Computed values

compound	space group	system	theory	E_hull after complete Li extraction [meV/atom]
LiMn₂AsO₆	R3	element: Li	r2SCAN+U	78
Li₂V(PO₄)F₂	C2	element: Li	DFT (r2SCAN)	82
LiCaFeF6	P-31c	element: Li	r2SCAN+U	20
trirutile LiMgFeF₆	P4₂nm	element: Li	r2SCAN+U	44
LiNi2RhO6	C2/m	element: Li	DFT (r2SCAN)	114
lithium iron fluoride (LiFe₂F₆)	Cmmm	element: Li	r2SCAN+U	181